DFT results

formula, system, method, remark, result
ZnO (P63mc) with Zr on 2.78% of the Zn sites (1.2×10²¹ cm⁻³), "periodic array of neutral dopants, at the undoped r2SCAN lattice, no spin-orbit coupling", r2SCAN, the same calculation in HSE06 missed its lab check, calculated change in E_g with doping (host-like valence edge to host-like conduction edge) -0.039 eV
third intermediate in the aqueous cleavage of the Si-N bond of Si(NHSiH3)2(OH)-NHSiH3 (a cluster model of silicon nitride) by HF with H3PO4, "3 further explicit waters, etchant at 1 mol/L, its parts already together, associative path; at this point: adduct", ωB97M-V/SMD//B3LYP-D4, -, WBI of the Si–N bond to the leaving group 0.42; IAO charge on the central Si atom 1.78 e; intrinsic atomic orbital (IAO) charge of the departing nitrogen -0.92 e; Wiberg bond index of the newly formed Si–F bond 0.49
H-elimination step cyclo[C(CHCH)CCHCHCH]* → cyclo[C(CCH)CCHCHCH]* + H* on an Ir(211) slab, -, harmonic transition-state theory on RPBE//rev-vdW-DF2, -, "log10 of the forward rate coefficient in s⁻¹ at 200 °C 6.8; log10 of the forward rate coefficient in s⁻¹ at 300 °C 8.0; log10 of the forward rate coefficient in s⁻¹ at 400 °C 8.8; 300 °C reverse rate constant per site at unit coverages, log10(k/s⁻¹) 4.2"
surface Al vacancy on C2/m CuAl(20-1) with Al/Cu termination, "ideal cut, cell with β = 125°", r2SCAN, "not checked against measurements; a lower form of the defect may exist; another, rearranged cut of this plane is lower; this ideal face wouldn't be stable in equilibrium", "Vineyard hopping prefactor ν across [0-10] 41 THz; TS imaginary frequency, magnitude, across [0-10] 2.7 THz"
gas-phase dissociation RhCp(SMe2) → RhCp + Me2S, -, ωB97M-V//ωB97X-D3(BJ), not checked against measurements; a ground state's spin is unsure, bond dissociation energy D_0 1.21 eV
conversion of adsorbed CHCHCHCHCH and adsorbed oxygen into adsorbed CHCHCCHCH and adsorbed OH on Ni(111), -, optB88-vdW//rev-vdW-DF2, not checked against measurements, "energy change of the surface reaction, each species adsorbed on its own -0.01 eV"
"Mo(110), with half a layer of O in threefold hollows (2×1)", "surface Mo atom (bonded to 2 O and 10 Mo, and to C of the adsorbate; 1.0 Å below the adsorbate-free surface's top heavy atom) beside reacted HfCp2Me2 (split into C11H13Hf (on O) and CH3 (on Mo)), coverage 0.89 per nm²", r²SCAN+rVV10, other products may be lower, minimum Mo–O bond length 2.05 Å; longest Mo–O bond length 2.20 Å; Mo-Mo bond length (min) 2.63 Å; Mo-Mo bond length (max) 3.20 Å; surface–adsorbate Mo–C bond length 2.45 Å
gas-phase ion-pair formation e⁻ + MeNHNH2 → CH3NNH2⁺ + H⁻ + e⁻, parent molecule: methylhydrazine, CCSD(T)//ωB97X-D3(BJ), not checked against measurements, thermodynamic threshold (T = 0 K) 9.60 eV